Computed values

Q: What does r²SCAN give for BiSbSc2Zr2 (I4mm, tetragonal)?
A: The spectral position of the reflectivity minimum is 520 nm and the reflectance at the dip minimum is 37 %.

Q: What does r²SCAN give for Al2EuPd3 (P6/mmm, hexagonal)?
A: The avg. Bader charge (Eu) is 1.36 e, the avg. Bader charge (Pd) is -1.50 e and the avg. Bader charge (Al) is 1.57 e.

Task: estimate the r²SCAN result for Cu4RbSe3 (P4/mmm, tetragonal).
Answer: absorption cross section per unit volume of a small sphere in water from 400 to 700 nm 6.0 μm²/μm³ and absorption cross section per unit volume of a small sphere in water from 700 to 1350 nm 8.0 μm²/μm³

Q: What does r²SCAN give for LaCu2AlGe (P4/nmm)?
A: The absorption cross section per unit volume of a small sphere in water from 400 to 700 nm is 18 μm²/μm³ and the absorption cross section per unit volume of a small sphere in water from 700 to 1350 nm is 8.3 μm²/μm³.

Task: estimate the r2SCAN+U shifted to the HSE06 gap result for AsCdFe2O4 (C2/c, monoclinic).
Answer: refractive index (589 nm, 4° from c) 0.41, index of refraction for b-polarized light (589 nm) 2.82 and refractive index at 589 nm for light polarized almost perpendicular to the bc plane 2.82

Task: estimate the r²SCAN result for Ni3RuY4 (P4/mmm, tetragonal).
Answer: mean Bader atomic volume of yttrium 15.3 Å³, mean Bader atomic volume of nickel 22.4 Å³ and mean Bader atomic volume of ruthenium 25.3 Å³

Q: What does r²SCAN give for CoIrNiRh (R3m, rhombohedral)?
A: The resistivity–mean free path product along the worst axis is 25.7 ×10⁻¹⁶ Ω m².

Q: What does r²SCAN give for FeIrRh (I4mm, tetragonal)?
A: The theoretical band gap is 0.00 eV.

Task: estimate the r²SCAN result for NiPd3Te2 (Ibam, orthorhombic).
Answer: interband part of Im ε(ω) at a photon energy of 3 eV 10 and interband part of Im ε(ω) at a photon energy of 5 eV 6.4

Q: What does r2SCAN+U shifted to the HSE06 gap give for FeGaF5 (C2/m)?
A: The direct absorption edge (α = 1 μm⁻¹) is 6.41 eV, the theoretical absorption edge offset above Eg is 2.63 eV, the direct absorption edge (α = 10 μm⁻¹) is 7.77 eV, the coefficient of direct absorption for 589 nm light is 0.00 per μm and the ideal PCE at 0.5 μm absorber thickness (direct transitions only) is 0.0 %.

Q: What does HSE06 give for CoGeLi4O6 (C2, monoclinic)?
A: The magnitude of the largest Co magnetic moment within atomic spheres is 0.97 μ_B.

Task: estimate the r²SCAN result for Sc3HfCu4 (R-3m).
Answer: interband part of Im ε(ω) at a photon energy of 3 eV 8.6 and interband part of Im ε(ω) at a photon energy of 5 eV 7.5